When an O atom (bonded to C and Al) of intact adsorbed AlMe2(OiPr) on TMS-functionalized α-cristobalite SiO₂(101) with 2.4 O-TMS and 2.4 OH per nm² (adsorbate coverage of 0.61 per nm²) is calculated with r2SCAN on r2SCAN+rVV10 geometries (remark: one of several forms of this termination), the Bader charge on O in the ground state is -1.40 e, the final-state Bader charge of O, including the core-hole charge is -0.78 e and the gain in QTAIM electron population of the adsorbate due to the core hole (exaggerates the charge transfer) is 0.10.
When gaseous Ru(allyl)(CO)2 (name: (allyl)dicarbonylruthenium) is calculated with ωB97M-V//ωB97X-D3(BJ), the energy change on structural relaxation of the cation after vertical ionization is -1.17 eV and the negative-ion energy change on relaxing from the neutral's geometry is -0.11 eV.
We ran rev-vdW-DF2 on the band of the bend of H bonded to Ge and Si (mixed with the bend of SiH bonded to three Si; the lower in wavenumber of 2 such; one mode per cell) at the reacting site after the step GeH3* → GeH* + H2(g) (at two bonded surface atoms (Si-GeH3 and Si-H)) on otherwise H-covered Si(110) (1.3 nm² cell) (remark: the product may have lower forms) and found that its harmonic frequency is 618 cm^-1.
We ran r²SCAN on an O atom (bonded to 2 In and 2 Zn; 2.76 Å from the defect) at an O vacancy holding one H (charge +1; as H on metal; the missing O was bonded to 1 Ga and 2 Zn; nearest metals Ga at 1.8 Å, Zn at 2.0 Å, Zn at 2.3 Å, Zn at 2.9 Å and Zn at 3.2 Å) in amorphous In-Ga-Zn-O (In:Ga:Zn = 5:1:3) (remark: such values missed their lab check; a learned potential made the glass; the sign means little, as η is near 1) and found that its C_Q(¹⁷O) is -1.46 MHz and its ηQ is 0.94.
We ran rev-vdW-DF2 on As in place of one Ru atom 4.2 Å below the Ru/Si-terminated CsCl-type RuSi(110) surface and found that its As z-coordinate relative to the top atoms of the clean slab (positive towards vacuum) is -4.03 angstrom, its As displacement from the ideal lattice site is 0.21 angstrom, its shortest As–Si distance is 2.63 angstrom, its shortest As–Ru distance is 2.72 angstrom, its atoms-in-molecules (AIM) charge of arsenic is -0.23 e and its maximum host-atom displacement Δr_max is 0.24 angstrom.
We ran PBEsol on HSE06 geometries on an iron atom occupying a silicon lattice site in Si₂N₂O (disilicon dinitride oxide) [Cmc2₁, #36] (charge +1, spin 3/2, about C1 symmetry, nucleus: Si with 1 O at 1.61 Å and 3 N at 1.71 to 1.76 Å, 3.14 Å from the atom with the most spin) (remark: the ground state is unsure) and found that its Voronoi atomic spin population ρ is 0.013 electrons.
When MoO2Cl2 adsorbed on a full inhibitor layer of aniline (bound by aniline + OH* → C6H6N* + H2O; 2.7 per nm²) on a-MoO₃ surface (4.1 OH nm⁻²) representing the native oxide of molybdenum (1.46 nm² surface unit cell, gas-phase pressure of 10 Pa) is calculated with transition-state theory on r2SCAN+rVV10 (remark: not checked against measurements; one patch of a glass that a learned potential made; with estimated vibrations), the log10 θ_mol,eq (fractional, non-reactive) at 400 °C is -7.9.
When a bilayer of WSSe (S-W-Se from the bottom) on WSSe (Se-W-S from the bottom) sliding from AbA BcB to AbA CaC stacking (sites lettered from the bottom, anions in capitals) is calculated with LDA (remark: not checked against measurements), the shear domain wall energy (Frenkel-Kontorova model) is 1.117 eV/nm, the EDW (tensile wall, FK model) is 1.753 eV/nm and the tensile domain wall width (Frenkel-Kontorova model) is 5.95 nm.
We ran PBEsol on Sn_3/α-Al₂O₃(0001) (clean surface) (putative global minimum, unreacted with the surface) (remark: the same calculation in r2SCAN+rVV10 missed its lab check) and found that its cluster binding energy per atom vs. separated adatoms on the surface (positive = bound) is 0.97 eV and its energy required to detach a single atom from the cluster onto the bare surface as an isolated adatom is 1.82 eV.
When polar orthorhombic (Pca21) Hf₀.₅Zr₀.₅O₂ with Al on 12.5% of the cation sites and F on 6.25% of the anion sites (fully relaxed Hf₁₄Zr₁₄Al₄O₆₀F₄ supercell, one special quasi-random structure) is calculated with r2SCAN+rVV10 (remark: a more distorted form of the stress-free polar phase is lower), the mean Born dynamical charge of Al is 3.35 e, the mean Born dynamical charge of Hf is 5.13 e, the mean Born dynamical charge of Zr is 5.24 e, the mean Born dynamical charge of O is -2.54 e and the mean Born dynamical charge of F is -1.51 e.
We ran HSE06 on Al,W-codoped polar orthorhombic Hf₀.₅Zr₀.₅O₂ (Pca2₁) with 6.25% Al and 3.12% W on the cation sites (fully relaxed Zr₁₅Hf₁₄Al₂WO₆₄ supercell, one special quasi-random structure) (remark: not checked against measurements) and found that its cell length a is 5.299 angstrom, its lattice constant b is 5.011 angstrom and its lattice parameter c is 5.059 angstrom.
We ran r²SCAN on N on Al's site in wurtzite AlN [P63mc] (charge +2) (remark: such values missed their lab check, which had only other elements) and found that its initial-state Al 2p core-level binding-energy shift relative to the perfect crystal, averaged over 3 atoms 3.0 Å from the defect center is 1.19 eV, its initial-state ΔEB(Al 2p) w.r.t. perfect crystal (avg. of 3 atoms at r = 3.1 Å from defect center, lower-valued of 2 site types at this r) is 1.14 eV and its initial-state Al 2p core-level binding energy shift relative to the pristine crystal, averaged over 6 atoms at 3.1 Å from the defect center (higher value of 2 inequivalent site types at that distance) is 1.23 eV.
We ran r²SCAN on a Ga atom (neighbours O at 1.78, 1.81 and 1.89 Å; H at 1.66 Å; nearest metal Zn at 2.82 Å; 1.66 Å from the defect) at an O vacancy holding two H (charge 0; as two H on metals; the missing O was bonded to 2 Ga and 1 Zn; nearest metals Ga at 1.7 Å, Zn at 1.9 Å, Ga at 2.9 Å, Zn at 3.4 Å and Zn at 3.6 Å) in non-crystalline Ga-Zn oxide of metal composition Ga:Zn = 1:5 (remark: not checked against measurements; a learned potential made the glass; includes a lasting rearrangement of the glass; with the core hole its sign may differ) and found that its initial-state Ga 1s core-level shift (CLS) from the mean Ga binding energy in the defect-free film is 0.03 eV and its initial-state Ga 1s core-level binding energy shift relative to the same atom in the defect-free structure is -0.50 eV.
We ran r²SCAN on Ti on Al's site at the antiphase boundary on (110) in IrAl [Pm-3m] (with a shift of 1/2[1-11], after sliding sideways from the ideal structure) and found that its QTAIM charge of Ti in the site adjacent to the fault plane is 1.59 e, its nearest-neighbor distance of Ti on the site nearest the fault plane is 2.538 angstrom, its Bader charge on Ti in the bulk-like region far from the fault is 1.61 e, its Ti nearest-neighbour distance far from the fault plane is 2.604 angstrom and its relaxation volume far from the fault is 3.3 Å^3.
When the metal with the most spin at an O vacancy holding one H (charge 0; with one electron trapped on metals) in amorphous In-Ga oxide (In:Ga = 1:5) is calculated with LAK on r2SCAN geometries (remark: not checked against measurements; a learned potential made the glass; the isotropic part lacks core polarization; such forms are almost never the stable ones; some sites may ionize in a larger cell), the isotropic ⁶⁹Ga hyperfine coupling (mean over 8 sites where that is Ga) is 2810 MHz, the isotropic ⁶⁹Ga hyperfine coupling (lowest of 8 sites where that is Ga) is 1113 MHz, the isotropic ⁶⁹Ga hyperfine coupling (highest of 8 sites where that is Ga) is 4098 MHz and the scatter (1σ) of the isotropic ⁶⁹Ga hyperfine coupling (over 8 sites where that is Ga) is 1172 MHz.
When a stack of α-In2Se3-type Ga2Se3 (fourfold side down), α-In2Se3-type Ga2Se3 (fourfold side down) and α-In2Se3-type Ga2Se3 (fourfold side up) (bottom to top) in AbBcA BaAcB AcBbA stacking (sites lettered from the bottom, anions in capitals) is calculated with HSE06-D3(BJ) on r2SCAN+rVV10 geometries (remark: not checked against measurements), the potential step (top vacuum minus bottom vacuum) is -1258.4 mV and the out-of-plane 2D polarization (positive upward) is -11.142 pC/m.
When Al(Me-amd)(CH3)2 adsorbed on Al/Co-terminated CoAl(110) (Me-amd: N,N'-dimethylacetamidinate) is calculated with r2SCAN+rVV10//rev-vdW-DF2 (remark: the same calculation in rev-vdW-DF2 missed its lab check; a bond is so stretched that an adsorbate may be little more than its pieces; the slab's lower magnetic state isn't used), the ΔE_ads (negative for stable adsorption) is -2.34 eV and the formation energy relative to Al(s), CH₄(g), NH₃(g) and H₂(g) is 2.91 eV.
When gaseous Si(iBu)Cl2 (name: dichloro(isobutyl)silicon) is calculated with B2GP-PLYP-D3(BJ)//ωB97X-D3(BJ) (remark: not checked against measurements), the ionisation energy (vertical) is 8.10 eV, the adiabatic ionization energy is 6.92 eV, the vertical electron affinity EA_v is 1.22 eV and the anion vertical detachment energy is 2.86 eV.
When monoclinic ZrO₂, space group P21/c, doped with magnesium (3.12% of cation sites) and containing 1.56% compensating oxygen vacancies (coherent with the (001) plane of the polar phase at -2% biaxial strain, in its own most stable orientation, one SQS supercell (Zr₃₁MgO₆₃)) is calculated with r2SCAN+rVV10, the average Bader charge per Mg atom is 1.76 e, the average Bader charge per Zr atom is 2.67 e and the average Bader charge per O atom is -1.34 e.
We ran B3LYP-D4/C-PCM on the intermediate in the aqueous cleavage of the Si-O bond of Si(CH3)3-OSi(OH)3 (a cluster model of a silylated oxide or low-k film) by HO2⁻ (keeping its O-O bond) (3 further explicit waters, etchant at 1 mol/L, associative path; at this point: adduct) and found that its silicon–oxygen separation along the bond to the leaving group is 1.881 angstrom.
When a pair made of a nitrogen atom occupying an arsenic lattice site and a gallium vacancy in cubic gallium arsenide (charge -2, spin 1/2, about C1 symmetry, nucleus: As with 4 Ga at 2.45 to 2.50 Å, 4.16 Å from the atom with the most spin) is calculated with HSE06 (remark: the isotropic part lacks core polarization; in a test radical the isotropic part was over 25% off the all-electron value), the ⁷⁵As isotropic hfcc is 23.8 MHz and the ⁷⁵As anisotropic HFCC (A∥ − A_iso)/2 is 16.7 MHz.
We ran RPBE//rev-vdW-DF2 on (CH₃)₃CN/NbSi₂(10-12) adlayer system with Si termination (2.05 nm² of surface per periodic cell) (remark: not checked against measurements) and found that its adlayer energy of formation normalized per adsorbate, 3.9 adsorbates per nm², reference gases CH₄, NH₃ and H₂ is 4.30 eV.
When initially bare Ir(111), after adsorbing 1.3 H per nm² (0.76 nm² cell) is calculated with r2SCAN+rVV10, the avg. Bader partial charge prior to modification, surface Ir binding 1 added H is -0.07 e, the mean atoms-in-molecules (AIM) Bader charge after the modification for surface Ir having 1 added H in its coordination shell is -0.01 e, the initial mean bond distance to back-bonded Ir neighbours, intact bonds, for surface Ir that takes up 1 added H is 2.699 angstrom and the average length of the unbroken Ir–Ir back bonds after surface modification, for surface Ir atoms with 1 added H attached is 2.728 angstrom.
We ran r2SCAN+rVV10 on the etch step *WI + *I → WI2(g) (the W is an adatom, and takes I from the terrace) on (110) surface of tungsten carrying 3.5 I per nm² on the terrace (simulation cell with a 1.13 nm² cross-section parallel to the surface) (remark: not checked against measurements; another form of the site takes a further ligand with no barrier; the open-shell product is less sure) and found that its max_(i<j) (Ej − Ei) along the reaction path, including desorption is 7.32 eV.